Computed values

Q: What does RPBE-D3//r²SCAN+rVV10 give for SiMe4 adsorbed on Si0.5Ge0.5(100)-(2×1), with one H on each dimer atom (adsorbed as the whole molecule, 0.82 per square nanometre) (remark: not checked against measurements; one random arrangement of the alloy)?
A: The electronic adsorption energy ΔE$_{ads}$, exothermic negative is -0.32 eV.

Q: What does transition-state theory with Eckart tunneling on ωB97M-V//ωB97X-D3(BJ) give for the gas-phase addition WO2Cl2 + H2O → WO(OH)2Cl2 (remark: not checked against measurements; may be far slower at low pressure)?
A: The log10 k$_{HPL}$ at 100 °C (k in cm³/molecule/s) is -20.1, the log10 k$_{HPL}$ at 200 °C (k in cm³/molecule/s) is -18.9, the log10 k$_{HPL}$ at 300 °C (k in cm³/molecule/s) is -18.0 and the log10 k$_{HPL}$ at 400 °C (k in cm³/molecule/s) is -17.3.

Task: estimate the PBE0-D3(BJ)/SMD//B3LYP-D4 with no outer waters result for the [SnF(OH)$_4$(H$_2$O)]⁻(aq) → [SnF(OH)$_4$]⁻(aq) step (octahedral → TBP, both in the singlet state) (water gained or lost referenced to the liquid) (remark: not checked against measurements).
Answer: ΔG° at 25 °C -7.3 kJ/mol

Task: estimate the LAK on r²SCAN geometries result for an H atom (neighbours Ga at 1.73 Å (which has 4 O), Ga at 1.83 Å (4 O); nearest O at 2.50 and 2.53 Å) at an O vacancy holding two H (charge +2; as one H on metal and a hydroxyl; the missing O was bonded to 3 Ga; nearest metals Ga at 1.6 Å, Ga at 2.0 Å, Ga at 2.3 Å, Zn at 3.1 Å and Ga at 3.2 Å) in Ga-Zn-O in the amorphous phase (Ga:Zn at. ratio 2:1) (remark: such values missed their lab check, which had only other elements; a learned potential made the glass).
Answer: C_Q(²H) 0.059 MHz and EFG asymmetry parameter η 0.27